* B2 AuZn in Pm-3m, +1% uniaxial strain along [111]: PBE+D3 mean density of states in a window of roughly ±0.2 eV centred on E_F 0.239 states/eV per atom, average v_F 15.17 10⁵ m/s, orientationally averaged unscreened plasma frequency 9.403 eV, intraband plasma frequency ω_p (E ∥ ab) 9.377 eV, c-axis Drude plasma frequency 9.454 eV, direction-averaged resistivity scaling figure of merit (ρ_0λ) 8.252 10⁻¹⁶ Ω m²
* PtRhCu6 in P-6m2: PBE mean density of states in a window of roughly ±0.2 eV centred on E_F 0.574 states/eV per atom